With r²SCAN+rVV10, we obtain for ordered Sn0.5Si0.5O2 (space group Immm, orthorhombic) a formation energy of -2.31 eV atom⁻¹.
With PET-OMat-S (machine-learned potential), we obtain for HfZrTi4V2Si8 (space group Cmmm) a Hill shear modulus of 47.22 GPa, an isotropic Young's modulus in the Voigt–Reuss–Hill (VRH) scheme of 126.5 GPa, a frequency of the highest optical mode at Γ in the computed cell of 400.7 cm^-1, a νH of 0.339, a longitudinal sound velocity vl (polycrystalline) of 5.981 km s⁻¹ and a polycrystalline shear wave velocity of 2.951 km s⁻¹.
When Mg2Ge (Fm-3m) is measured, the formation enthalpy is -115.2 kJ/mol (cubic, 298 K). With r2SCAN, we obtain for cubic magnesium germanide a formation energy of -0.35 eV atom⁻¹.
Calculations on the AgCu2Sn(010) surface (space group P21/m, monoclinic) (6.7 Å film) with PBE yield a work function of 4.46 eV.